According to r2SCAN meta-GGA, Ba5AuIn4 (space group P4/mmm) has a plasma frequency ω_p of 3.72 eV, a Fermi-surface rms average of v_F of 5.34 ×10⁵ m/s, an electrical resistivity times electron MFP of 20.6 ×10⁻¹⁶ Ω m², a ħω_p,min of 2.96 eV, a plasma frequency along the direction where it is highest of 4.05 eV and a product of bulk resistivity and mean free path (ρ_0λ) along the optimal axis of 17.0 ×10⁻¹⁶ Ω m². According to r2SCAN+rVV10, EuZnSb2 (space group P4/nmm) has a plasma frequency ω_p of 2.22 eV, a Fermi-surface rms average of v_F of 3.29 ×10⁵ m/s, an electrical resistivity times electron MFP of 47.1 ×10⁻¹⁶ Ω m², a ħω_p,min of 0.56 eV, a plasma frequency along the direction where it is highest of 2.69 eV and a product of bulk resistivity and mean free path (ρ_0λ) along the optimal axis of 33.1 ×10⁻¹⁶ Ω m². According to r2SCAN+rVV10, AgSb2 (space group P-3m1) has a plasma frequency ω_p of 7.41 eV, a Fermi-surface rms average of v_F of 12.2 ×10⁵ m/s, an electrical resistivity times electron MFP of 11.4 ×10⁻¹⁶ Ω m², a ħω_p,min of 6.99 eV, a plasma frequency along the direction where it is highest of 7.61 eV and a product of bulk resistivity and mean free path (ρ_0λ) along the optimal axis of 10.8 ×10⁻¹⁶ Ω m². At the r2SCAN meta-GGA level, Pd8Au2B (space group Imm2) shows a plasma frequency ω_p of 4.06 eV, a Fermi-surface rms average of v_F of 3.90 ×10⁵ m/s, an electrical resistivity times electron MFP of 13.5 ×10⁻¹⁶ Ω m², a ħω_p,min of 3.33 eV, a plasma frequency along the direction where it is highest of 4.84 eV and a product of bulk resistivity and mean free path (ρ_0λ) along the optimal axis of 9.38 ×10⁻¹⁶ Ω m². According to r2SCAN meta-GGA, LaCrB4 (space group Pbam) has a plasma frequency ω_p of 0.75 eV, a Fermi-surface rms average of v_F of 2.18 ×10⁵ m/s, an electrical resistivity times electron MFP of 197 ×10⁻¹⁶ Ω m², a ħω_p,min of 0.62 eV, a plasma frequency along the direction where it is highest of 0.83 eV and a product of bulk resistivity and mean free path (ρ_0λ) along the optimal axis of 169 ×10⁻¹⁶ Ω m². At the r2SCAN meta-GGA level, Ti4PTe5 (space group C2/m) shows a plasma frequency ω_p of 2.08 eV, a Fermi-surface rms average of v_F of 2.99 ×10⁵ m/s, an electrical resistivity times electron MFP of 36.2 ×10⁻¹⁶ Ω m², a ħω_p,min of 1.23 eV, a plasma frequency along the direction where it is highest of 3.01 eV and a product of bulk resistivity and mean free path (ρ_0λ) along the optimal axis of 17.6 ×10⁻¹⁶ Ω m². According to r2SCAN meta-GGA, Ca4MgTa3N8 (space group R-3m) has a plasma frequency ω_p of 3.38 eV, a Fermi-surface rms average of v_F of 6.30 ×10⁵ m/s, an electrical resistivity times electron MFP of 27.2 ×10⁻¹⁶ Ω m², a ħω_p,min of 3.16 eV, a plasma frequency along the direction where it is highest of 3.48 eV and a product of bulk resistivity and mean free path (ρ_0λ) along the optimal axis of 26.0 ×10⁻¹⁶ Ω m². At the r2SCAN meta-GGA level, C49 ZrSi2 shows a plasma frequency ω_p of 3.74 eV, a Fermi-surface rms average of v_F of 6.58 ×10⁵ m/s, an electrical resistivity times electron MFP of 24.2 ×10⁻¹⁶ Ω m², a ħω_p,min of 2.67 eV, a plasma frequency along the direction where it is highest of 4.36 eV and a product of bulk resistivity and mean free path (ρ_0λ) along the optimal axis of 18.5 ×10⁻¹⁶ Ω m². According to r2SCAN+rVV10, La4SnPS2 (space group P2/m) has a plasma frequency ω_p of 3.05 eV, a Fermi-surface rms average of v_F of 5.52 ×10⁵ m/s, an electrical resistivity times electron MFP of 29.7 ×10⁻¹⁶ Ω m², a ħω_p,min of 3.00 eV, a plasma frequency along the direction where it is highest of 3.14 eV and a product of bulk resistivity and mean free path (ρ_0λ) along the optimal axis of 29.1 ×10⁻¹⁶ Ω m². According to r2SCAN meta-GGA, Zr2Fe3Co (space group P63/mmc) has a plasma frequency ω_p of 3.04 eV, a Fermi-surface rms average of v_F of 2.76 ×10⁵ m/s, an electrical resistivity times electron MFP of 16.0 ×10⁻¹⁶ Ω m², a ħω_p,min of 2.81 eV, a plasma frequency along the direction where it is highest of 3.46 eV and a product of bulk resistivity and mean free path (ρ_0λ) along the optimal axis of 12.4 ×10⁻¹⁶ Ω m². According to r2SCAN meta-GGA, C14 TmOs2 has a plasma frequency ω_p of 4.03 eV, a Fermi-surface rms average of v_F of 3.24 ×10⁵ m/s, an electrical resistivity times electron MFP of 10.5 ×10⁻¹⁶ Ω m², a ħω_p,min of 3.37 eV, a plasma frequency along the direction where it is highest of 5.09 eV and a product of bulk resistivity and mean free path (ρ_0λ) along the optimal axis of 6.61 ×10⁻¹⁶ Ω m². At the r2SCAN+rVV10 level, La4GePSe2 (space group P2/m) shows a plasma frequency ω_p of 3.26 eV, a Fermi-surface rms average of v_F of 6.57 ×10⁵ m/s, an electrical resistivity times electron MFP of 30.4 ×10⁻¹⁶ Ω m², a ħω_p,min of 3.22 eV, a plasma frequency along the direction where it is highest of 3.30 eV and a product of bulk resistivity and mean free path (ρ_0λ) along the optimal axis of 29.7 ×10⁻¹⁶ Ω m².